[PBEsol ΔSCF on r2SCAN+rVV10 geometries] bare Ir(111), C atom (in C11H10Co2O5; bonded to 2 C and 2 Co) of the adsorbed product of the step CCTBA → CO* + C11H10Co2O5* (CCTBA dissociates at its Co-C bond), coverage 0.98 per nm² (remark: not checked against measurements; the product may have lower forms): core-level C 1s binding-energy shift (relative to C bonded to 2 C and 2 Co in gaseous CCTBA, after adding the adsorbate-free surface's work function) = -1.18 eV
[HSE06 ΔSCF on r2SCAN geometries] α-Al₂O₃ (No. 167), complex formed by O-site C and Al-site Ca, charge +1, atom: C with 2 O at 1.51 to 1.56 Å, 2 Al at 1.92 to 1.93 Å and 1 Ca at 2.46 Å, part of the defect (remark: such values missed their lab check): ΔE_B(C 1s) relative to C_Al (q = +1) = -6.21 eV
[RPBE ΔSCF on r2SCAN+rVV10 geometries] Cu(111) (clean surface), C atom (in a molecule with no bond to the surface; bonded to 2 H, N and C; one of 3 alike) of intact adsorbed NEt3, coverage = 1.14/nm2 (remark: not checked against measurements; a charge-transfer final state, so the main line may lie higher): core-level C 1s binding-energy shift (relative to C bonded to 2 H, N and C in gaseous NEt3, after adding the adsorbate-free surface's work function) = -1.03 eV
[r2SCAN ΔSCF on r2SCAN+rVV10 geometries] clean monoclinic HfO₂(001) surface, C atom (bonded to H, 2 C and Ru; one of 4 alike) of intact adsorbed Ru(EtCp)2, coverage = 0.95/nm2 (remark: not checked against measurements; the surface is metastable, as it has a lower form; partly dissociated, with a bond stretched by over 18%; a bond of the surface opens): core-level C 1s binding-energy shift (relative to C bonded to H, 2 C and Ru in gaseous Ru(EtCp)2, a mean over 4 such atoms) = 0.51 eV, initial-state part of the C 1s shift (relative to C bonded to H, 2 C and Ru in gaseous Ru(EtCp)2, a mean over 4 such atoms) = 1.41 eV, final-state (screening) part of the C 1s shift (relative to C bonded to H, 2 C and Ru in gaseous Ru(EtCp)2, a mean over 4 such atoms) = -0.90 eV
[RPBE ΔSCF on r2SCAN+rVV10 geometries] W(110) (clean surface), C atom (bonded to 3 H and N; one of 2 alike) of intact adsorbed HNMe2, coverage = 0.88/nm2 (remark: not checked against measurements): core-level C 1s binding-energy shift (relative to C bonded to 3 H and N in gaseous HNMe2, after adding the adsorbate-free surface's work function) = -0.92 eV
[HSE06 ΔSCF on r2SCAN+rVV10 geometries] fluorinated bixbyite Y₂O₃(111) surface (3.1 bridging F/nm²), C atom (in C5H7O2; bonded to 3 H and C; one of 2 alike) of reacted acetylacetone (enol) (split into C5H7O2 (on Y) and H (on O)), coverage = 0.52/nm2 (remark: not checked against measurements; other products may be lower): C 1s binding energy shift referenced to gas-phase 2,4-pentanedione (C bonded to 3 H and C), mean over 2 such atoms = -0.99 eV
[PBEsol ΔSCF on r2SCAN+rVV10 geometries] clean (111)-oriented Cu₂O surface, C atom (bonded to 2 C and N) of intact adsorbed aniline, coverage = 0.81/nm2 (remark: not checked against measurements; another termination may be more stable; the surface is metastable, as it has a lower form; includes a rearrangement of the slab; less sure, as electrons probably drifted into a level that the hole pulls down): C 1s binding energy shift vs. C bound to N and 2 C in gaseous aniline = -0.24 eV
[PBEsol ΔSCF on r2SCAN+rVV10 geometries] bare (100)-oriented germanium surface with asymmetric dimers in a primitive (2×2) pattern, C atom (bonded to 3 H and Si; one of 6 alike) of intact adsorbed SiMe3(NHSiMe3), coverage = 0.78/nm2 (remark: not checked against measurements): core-level C 1s binding-energy shift (relative to C bonded to 3 H and Si in gaseous SiMe3(NHSiMe3)) = -0.21 eV
[HSE06 ΔSCF on r2SCAN geometries] 4H-SiC (P63mc), Ga on Si's site next to Ga on Si's site, 4H polytype, charge 0, on the Si site with 4 C at 1.89 to 1.90 Å, atom: C with 3 Si at 1.85 to 1.86 Å and 1 Ga at 1.98 Å, 2.0 Å from the defect (remark: such values missed their lab check; the ground state's spin is unsure): C 1s BE shift referenced to the same crystallographic site in the pristine host = -0.48 eV, C 1s BE shift referenced to the mean over C sites in the pristine host = -0.50 eV
[HSE06 ΔSCF on r2SCAN+rVV10 geometries] α-cristobalite SiO2(101) with 2.4 OSiMe3 and 2.4 OH per nm², C atom (in a molecule with no bond to the surface; bonded to 3 H and C; C-C 1.54 Å; one of 5 alike) of intact adsorbed 2,2,6,6-tetramethyl-3,5-heptanedione (enol), coverage 0.61 per nm² (remark: not checked against measurements; one of several forms of this termination): core-level C 1s binding-energy shift (relative to C bonded to 3 H and C in gaseous Hthd, a weighted mean over 6 such atoms) = -0.20 eV
[r2SCAN ΔSCF on HSE06 geometries] SiO₂/4H-SiC structure with polar interfaces, C atom (bonded to 1 C at 1.66 Å and 3 Si at 1.91 to 1.94 Å; bonded to the added C; 6.4 Å into the 4H-SiC from the interface at the Si face (0001) of 4H-SiC) at C on Si's site (charge 0; 5.8 Å into the 4H-SiC from the interface at the Si face (0001) of 4H-SiC) in a stack (remark: atoms' shifts narrowly missed their lab check; one small model of the interface): C 1s binding energy shift with respect to the average in the interior of defect-free 4H-SiC = 0.61 eV
[HSE06 ΔSCF on r2SCAN+rVV10 geometries] hydroxylated hexagonal La₂O₃(0001) (10.0 OH/nm²), C atom (in C12H29N3Ta; bonded to 2 H, N and C; 2.4 Å above the adsorbate-free surface's top heavy atom; one of 3 alike) of the adsorbed product of the step O-H* + Ta(NtBu)(NEt2)3 → O-Ta(NtBu)(NEt2)2* + HNEt2, coverage = 0.83/nm2 (remark: not checked against measurements; one of several forms of this termination; the surface is metastable, as it has a lower form; the product may have lower forms; a little less sure, as it converged slowly): core-level C 1s binding-energy shift (relative to C bonded to 2 H, N and C in gaseous Ta(NtBu)(NEt2)3, a mean over 6 such atoms) = -1.38 eV